{"compound": "BaB2S4", "space_group": "I422", "system": "temperature: 300", "method": "Boltzmann equation in PET-MAD, on a structure that the potential relaxed and DFT didn't", "average lattice thermal conductivity at room temperature from the Boltzmann transport equation with a machine-learned potential [W/m·K]": 9.42, "BTE-calculated κ_latt in the direction of easiest heat flow at room temperature (ML interatomic potential) [W/m·K]": 22.10, "MLIP-BTE phonon thermal conductivity at room temperature, minimised over all directions [W/m·K]": 3.08, "ratio of maximum to minimum directional lattice thermal conductivity at room temperature from the Boltzmann transport equation with a machine learning interatomic potential": 7.17, "average lattice thermal conductivity without isotope scattering at room temperature from the Boltzmann transport equation with a machine-learned interatomic potential [W/m·K]": 9.77, "average fractional linewidth Γ/ω at room temperature from the phonon BTE with an ML potential [%]": 1.7}
{"compound": "Li2Cd2Zn", "space_group": "No. 166", "method": "PBEsol", "density ρ [g/cm³]": 6.06, "DOS(E_F) [per eV per atom]": 0.28}
{"compound": "Ti3Al2C4", "space_group": "No. 166", "method": "r2SCAN", "shear modulus [GPa]": 144, "modulus of elasticity in tension [GPa]": 350}
{"compound": "CaTl2P2", "space_group": "No. 194", "method": "r2SCAN", "average volume per atom [Å^3/atom]": 26.2}